First-principles data

Mg3Fe3O8 in R-3m by r2SCAN → spin wave stiffness 227 meV Å², exchange stiffness 3.7 pJ/m
AlRh6Fe in C2/m by r2SCAN + spin-orbit coupling → orbital moments (spins along b, Fe) 0.055 μB, orbital moments (spins along [−0.08 0 1], Fe) 0.061 μB
AuPdHf in Cmmm, 197Au Mössbauer spectrum by r2SCAN → quadrupole splitting (Au) -1.04 mm/s, field gradient Vzz (Au) -9.43 ×10²¹ V/m², field gradient's asymmetry (Au) 0.50
Pu3HgK2O12 in P-1 by r2SCAN → energy above hull 63 meV/atom, cohesive energy 4.75 eV/atom, density 6.35 g/cm³, formation energy with spin-orbit coupling -2.278 eV/atom
La6MgGe2S14 in P3, electrons by HSE06 + spin-orbit coupling → highest power factor over relaxation time (900 K) 20 ×10¹⁰ W/(m K² s)
CuPdNi14 in Amm2 by r2SCAN + spin-orbit coupling → orbital moments (spins along b, Pd) 0.018 μB, orbital moments (spins along a, Pd) 0.015 μB
Sc4Co2Rh in R-3m by r2SCAN + spin-orbit coupling → orbital moments (spins along a, Co) 0.040 μB, orbital moments (spins along [0.50 1 0.28], Co) 0.041 μB, orbital moments (spins along [0.50 1 0.28], Rh) 0.006 μB
CoAg3F7 in P1 by r2SCAN+U → formation energy -1.59 eV per atom
TiCo2Al5 in I4/mmm by r2SCAN → shear modulus 103 GPa, Young's modulus 248 GPa, Poisson ratio 0.21, hydrostatic bulk modulus 141 GPa, universal anisotropy index 0.26, bulk over shear modulus 1.37
Ir12Cr3V in P4/mmm by r2SCAN + spin-orbit coupling → orbital moments (spins along c, V) -0.019 μB, orbital moments (spins along [110], V) -0.019 μB
AlIn3Sb4 in I-42m, substitutional Mn on the In site, Wyckoff position 4d (0, 0.5, 0.25), growth conditions most favorable for the defect by r2SCAN+rVV10 with HSE06 band edges (remark: further charges may be stable) → formation energy with Fermi level in mid gap 0.70 eV
MoV2O6 in P4_2/mnm by r2SCAN → spin wave stiffness 581 meV Å², exchange stiffness 10 pJ/m
IrGd6Cl10 in P-1 by r2SCAN+rVV10 → field gradient Vzz (Ir) 45.7 ×10²¹ V/m², field gradient's asymmetry (Ir) 0.40, quadrupole coupling size (Ir) 902 MHz, highest NQR line (Ir) 463 MHz
VZnSF5 in P-1 by r2SCAN+U shifted to the HSE06 gap → refractive index at 589 nm 1.25, direct absorption at 589 nm 1.4 per μm
Pt2Y3Si4 in C2/m by r2SCAN → field gradient Vzz (Pt) 28.9 ×10²¹ V/m², field gradient's asymmetry (Pt) 0.05
V3AlO9 in C2/c, vanadium-on-Al antisite defect, under the most favorable growth conditions for the defect by r2SCAN with HSE06 band edges (remark: further charges may be stable) → formation energy with Fermi level at valence band top (charge +2) -4.19 eV, formation energy with Fermi level at valence band top (charge +1) -2.47 eV, formation energy with Fermi level at valence band top (charge 0) 0.11 eV
Sr6Pt2Ag in P-31m by r2SCAN → field gradient Vzz (Pt) 0.66 ×10²¹ V/m², field gradient's asymmetry (Pt) 0.00
monoclinic TaLaO4, substitutional W on the Ta site by r2SCAN with HSE06 band edges → zero phonon line (hole capture at charge 0) 3.97 eV, relaxation energy (hole capture at charge 0) 0.94 eV, mean phonon energy (hole capture at charge 0) 85 meV, lower bound on the Huang Rhys factor (hole capture at charge 0) 11.0, classical barrier to nonradiative capture (hole capture at charge 0) 2.44 eV, emission peak if radiative (hole capture at charge 0) 3.03 eV
CdHgNaF6 in Pc by r2SCAN → sizes of spin moments (with spin-orbit coupling, Hg) 0.30 μB
RbLi3Hg4Br12 in R32 by r2SCAN+rVV10 → field gradient's asymmetry (Li) 0.13
AlIn3Ag4Sr2 in P-4m2 by r2SCAN → bulk over shear modulus 6.52, transverse sound speed 1.14 km/s, mean sound speed 1.29 km/s, Debye temperature 133 K
amorphous Ni60Al28Si12 by r2SCAN (remark: a learned potential made the glass) → Young's modulus 145.844 GPa
Al2Au4Mn in I4/mmm by r2SCAN → field gradient Vzz (Au) 10.3 ×10²¹ V/m², field gradient's asymmetry (Au) 0.24
beta-TaLi3O4, free holes by HSE06 + spin-orbit coupling → highest power factor over relaxation time (300 K) 15 ×10¹⁰ W/(m K² s), highest power factor over relaxation time (600 K) 23 ×10¹⁰ W/(m K² s), highest power factor over relaxation time (900 K) 25 ×10¹⁰ W/(m K² s)